First-principles data

According to HISS, a three-coordinated Si dangling-bond site (all three neighbours O) near the interface of SiO2 on a Si(001) substrate, interface model 3 (3.6 Å into the amorphous SiO2 from interface 2, total charge 0, reaction: Si-H + NH3 → Si-NH2 + H2) (remark: one path at one site in one model; an end point may not be fully relaxed; the reactants have a lower arrangement; the products have a lower arrangement; not checked against measurements) has an energy difference between final and initial states, E_f − Ei of -0.25 eV.